Calculated properties

At the r2SCAN meta-GGA level, O at the coincidence interface of Rh(111) with bcc Ta(110) (most stable site, one solute atom per 0.75 nm², matched at 6:5 surface cells, rotated by 19.5°, Ta strained by -0.4% and -2.4%) (remark: an idealized interface, with no sites tried inside the Ta) shows a nearest Ta neighbour distance from the O solute of 2.02 Å, a Bader charge of solute O of -1.39 e and a V_Voronoi of the O solute of 10.9 Å3.
According to transition-state theory on ωB97M-V//r2SCAN+rVV10, the reaction MoOF4 → MoOF3* + F* on a-HfO₂ with a surface OH coverage of 6.7 per nm² (1.19 nm² slab cell, gas phase at 10 Pa) (remark: r2SCAN+rVV10 missed its lab check on sticking probabilities; a higher saddle may lie on the way; one patch of a glass that a learned potential made; other bonds change too) has a log10 kr (reverse reaction, kr in s⁻¹) at 250 °C of 5.5.
According to transition-state theory on rev-vdW-DF2//r2SCAN+rVV10, the reaction O-H* + GaEt3 → O-GaEt2* + C2H6 (first ligand exchange) on hydroxyl-covered α-Al₂O₃(0001) surface bearing 15.3 bridging OH groups nm⁻² (surface cell area 1.37 nm²) (remark: r2SCAN+rVV10 missed its lab check on barriers; a higher saddle may lie on the way; a lower path may exist) has a log10 of the surface reaction rate constant in s⁻¹, starting from the adsorbed state, at 100 °C of -3.4, a log10 of the surface reaction rate constant in s⁻¹, starting from the adsorbed state, at 200 °C of 0.2, a log10 of the surface reaction rate constant in s⁻¹, starting from the adsorbed state, at 300 °C of 2.5 and a log10 of the surface reaction rate constant in s⁻¹, starting from the adsorbed state, at 400 °C of 4.1.
According to LAK on r2SCAN geometries, an O atom (bonded to 4 Zn; 3.68 Å from the defect) at interstitial H (charge -1; as H on metal; nearest metals Zn at 1.6 Å, In at 2.1 Å, Zn at 2.6 Å, Zn at 3.2 Å and Zn at 3.2 Å) in amorphous In-Zn oxide (In:Zn = 1:5) (remark: such values missed their lab check; a learned potential made the glass; usually not the lowest form at this charge) has a C_Q(¹⁷O) of -1.64 MHz.